LaPd2AsP (I4mm) | vdW-DF-cx | density of states within about 0.4 eV of the Fermi level: 0.333 states/eV per atom | energy of mixing from LaPd2As2 and LaPd2P2 in the I4/mmm structure: 0.898 meV/atom
SrScIr4 (F-43m) | r2SCAN | density of states within about 0.4 eV of the Fermi level: 0.722 states/eV per atom
WMoN2 (P63/mmc) | optB86b-vdW | density of states within about 0.4 eV of the Fermi level: 0.424 states/eV per atom
In (R-3m) | LDA | density of states within about 0.4 eV of the Fermi level: 0.408 states/eV per atom
lithium antimonide (Pm-3m), neutral lithium-site vacancy (site 1 of 2), 32-atom supercell | PBEsol | density of states within about 0.4 eV of the Fermi level: 0.425 states/eV per atom
Ta2AsP (Imm2), selenium incorporated on the phosphorus sublattice, 20% Se substitution | PBE (remark: doubtful: the average over energy may be far from the value at the Fermi level itself, and can even change the other way) | density of states within about 0.4 eV of the Fermi level: 0.243 states/eV per atom
CoNi3Si4 (R3), gallium incorporated on the silicon sublattice (next to 1 Co, 6 Ni and 6 Si), sublattice concentration 1/16 | r2SCAN | density of states within about 0.4 eV of the Fermi level: 0.283 states/eV per atom
V3CN2 (P-3m1), neutral vanadium-site vacancy (next to 6 N), 24-atom supercell | rSCAN | density of states within about 0.4 eV of the Fermi level: 0.635 states/eV per atom
CoNiSi4 (P4/mmm), neutral nickel-site vacancy, 24-atom supercell at -2% (001) epitaxial strain | r2SCAN | density of states within about 0.4 eV of the Fermi level: 0.214 states/eV per atom
WGeSi (I4mm), neutral antisite germanium on the silicon sublattice, 27-atom supercell at -1% (001) epitaxial strain | PBE | density of states within about 0.4 eV of the Fermi level: 0.222 states/eV per atom
PtSTe (P-3m1) | r²SCAN+D3(BJ) | density of states within about 0.4 eV of the Fermi level: 0.370 states/eV per atom
Ta2NbC3 (P-3m1) | r²SCAN+SOC | density of states within about 0.4 eV of the Fermi level: 0.308 states/eV per atom
TiTaSi4 (F222), neutral titanium-site vacancy, 48-atom supercell | PBEsol | density of states within about 0.4 eV of the Fermi level: 0.295 states/eV per atom
zirconium triselenide (P21/m) | r2SCAN | density of states within about 0.4 eV of the Fermi level: 0.092 states/eV per atom
RuNbO4 (Cmmm) | LDA | density of states within about 0.4 eV of the Fermi level: 0.657 states/eV per atom
Mg3Cu3Ag2 (C222) | PBEsol | density of states within about 0.4 eV of the Fermi level: 0.303 states/eV per atom | energy of mixing from Mg3Cu5 and Mg3Ag5 in the C222 structure: 24.51 meV/atom